Calculated properties

crystal  symmetry  functional  small-sphere absorption in water over the 400–700 nm range [μm²/μm³]  small-sphere absorption in water over the 700–1350 nm range [μm²/μm³]
GaCuV$_2$  Pmmm  DFT-r2SCAN  10  4.6
Ag$_4$Mg$_8$Ba  I4/mmm  DFT-r2SCAN  21  2.6
GaAg$_2$Mg$_8$  Immm  DFT-r2SCAN  8.4  3.6
CuIrTi$_2$  Fm$\bar{3}$m  DFT-r2SCAN  15  5.4
Zn$_{16}$Ca$_6$N  Im$\bar{3}$m  DFT-r2SCAN  14  3.5
RhRuY$_2$Ge$_2$  Pmc2$_1$  DFT-r2SCAN  15  5.7
AgRu$_2$La$_3$  P4/mmm  DFT-r2SCAN  13  4.8
Ba2Ag3AuZn4  P-4m2  DFT-r2SCAN  23  4.6
Ag$_2$Mg$_4$Y  Cmmm  DFT-r2SCAN  16  4.4
RhNiB  C2/m  DFT-r2SCAN  18  4.6
TaYC$_2$  Pnma  DFT-r2SCAN  15  6.1
Sc3SeS3  I4132  DFT-r2SCAN  3.8  13